First-principles data

Within optB86b-vdW+SOC, the (001) surface plane of Np₂Se₅ in P4₂/nmc, #137 (5.2 Å film) is found to have a WF of 4.44 eV. The (110) surface of TiIr2In in P4/mmm (4.2 Å film) was studied in mBEEF (remark: doubtful: it includes the strain energy of another functional's geometry), where its γ_surf equals 1.91 J/m2. Within DD-r²SCANH, Rh substituting for Si in Si2N2O in Cmc21 (1 in 12) (remark: doubtful) is found to have a calculated largest gap near EF of 3.707 eV. Within SevenNet-l3i5 (machine-learned potential), Ta replacing Zr in CaZrCu₂ in P4/mmm, #123 (1 in 8) is found to have a substitutional energy of 0.78 eV. The (110) surface of ThSb in Pm-3m (10.8 Å film) was studied in HSE, where its WF equals 3.61 eV. LaCoIr in Imma, #74 was studied in WC (remark: doubtful: it includes the strain energy of another functional's geometry), where its mixing energy relative to LaIr₂ and LaCo₂ in the Fd3̄m structure equals -47.68 meV/atom. The (001) surface of HfTi4N4 in I4/m (8.4 Å film) was studied in rev-vdW-DF2, where its WF equals 3.11 eV. Within HSE, trigonal dilithium hexafluorozirconate is found to have a calculated Eg (direct) of 9.231 eV. Within r²SCAN, SrCa₅O₆ in C2/m, #12 is found to have an orientationally averaged effective hole mass (harmonic average) of 0.883 m₀. Within HISS, As replacing P in Y₆SbP₂Se₃ in P1̄, #2 (1 in 6) is found to have a N(E) within ~0.4 eV of EF of 0.265 states/eV per atom. Te replacing P (next to 3 Al and 1 In) in In₅AlP₂As₄ in P3m1, #156 (1 in 8) was studied in HSE (remark: doubtful: it includes the strain energy of another functional's geometry), where its substitutional energy equals 0.57 eV. Within SevenNet-0 (machine-learned potential), the (112̄0) surface plane of CoPdNi₂ in P6̄m2, #187 (7.7 Å film) is found to have a γ_surf of 1.71 J/m2. Li replacing Ti in L12 TiPd₃ (1 in 8) was studied in LAK (remark: doubtful: it includes the strain energy of another functional's geometry), where its substitutional energy equals 0.16 eV. Within r²SCAN, Ti₆SnSb₂ in P6̄2m, #189 is found to have a lattice parameter a of 7.202 Å, a unit-cell edge length c of 3.807 Å, a crystallographic density Dx of 6.307 g/cm^3, an avg. NN distance rNN of 2.749 Å and a smallest interatomic separation of 2.652 Å. Within SevenNet-l3i5 (machine-learned potential), C substituting for B (6-fold site) in ZrIr3B4 in P63/m (1 in 16) is found to have a substitutional energy of 1.67 eV. A neutral Ca-site vacancy in BaCaZnS₃ in Cmcm, #63 (36-atom cell, from the pure elements) was studied in PET-OMat-S (machine-learned potential), where its formation energy E_f equals 6.85 eV. Within r²SCAN, neutral Zn on the Cd site (site 1 of 2) in ordered Cd₀.₈Zn₀.₂Te in I4̄m2, #119 (30-atom cell) is found to have an average outward movement of the atoms coordinating the defect site of -0.156 Å and a max. displacement of host atoms of 0.156 Å. A neutral Ag vacancy (site 1 of 2) in Ag3GaAl2 in Pmmn (24-atom cell) was studied in HSE (remark: doubtful), where its N(E) within ~0.4 eV of EF equals 0.214 states/eV per atom. Au₃Ag₄In₅ in Cm, #8 was studied in r²SCAN, where its N(E) within ~0.4 eV of EF equals 0.271 states/eV per atom. Within GGA-PBEsol, Ni substituting for Ag in MgTiAuAg in F-43m (1 in 8) is found to have a N(E) within ~0.4 eV of EF of 0.637 states/eV per atom. The (10-11) surface of Ti2Se3 in R-3c (10.3 Å film) was studied in HSE (remark: doubtful: it includes the strain energy of another functional's geometry), where its γ_surf equals 0.76 J/m2. ordered MnP₀.₅As₀.₅ in Pmn2₁, #31 was studied in DFT-LDA (remark: doubtful: it includes the strain energy of another functional's geometry), where its E_f equals -0.50 eV/atom. Within HSE, neutral Sb on the As site (site 1 of 2) in In₄Al₄As₃Sb₅ in Cm, #8 (32-atom cell, from the pure elements) (remark: doubtful: it includes the strain energy of another functional's geometry) is found to have a formation energy E_f of 0.47 eV. Ag replacing Ni in Ni₃In in P6₃/mmc, #194 (5.56% Ag) was studied in GGA-PBEsol (remark: doubtful), where its electron spin polarization in an energy window around EF equals -11.84 % and its total magnetization of the cell equals 1.724 Bohr magnetons. A slab model of the (100) surface of YMn₂GeSi (about 8 Å thick) was studied in AM05, where its calculated bandgap energy equals 0.00 eV. Within AM05, a neutral Ga-site vacancy (site 2 of 5) in InGa₅As₅Sb in Pm, #6 (24-atom cell, from the pure elements) (remark: doubtful: it includes the strain energy of another functional's geometry) is found to have a formation energy E_f of 2.97 eV. Within HSE, SrCu₄Sn₂ in I4/mcm, #140 is found to have a N(E) within ~0.4 eV of EF of 0.239 states/eV per atom. Within PET-OMat-S (machine-learned potential), the (110) surface plane of MgCu₂SiS₂Se₂ in Fmm2, #42 (11.0 Å film) is found to have a γ_surf of 0.58 J/m2. Within r²SCAN, HfMn₄P₂ in P4₂/mnm, #136 (remark: without LO-TO splitting) is found to have a highest-frequency Γ mode without LO–TO splitting of 478 cm-1. Within r²SCAN+D3(BJ), Sb substituting for Se (site 5 of 5) in Hf3TiSe5Te3 in P3m1 (20% Sb) is found to have a N(E) within ~0.4 eV of EF of 0.292 states/eV per atom. Within HISS, TiP2O6F2 in P-3m1 is found to have a calculated Eg (direct) of 4.973 eV and an orientationally averaged effective hole mass (harmonic average) of 1.762 m₀. Within HSE, Ag₄CuIn in P3m1, #156 is found to have a N(E) within ~0.2 eV of EF of 0.232 states/eV per atom.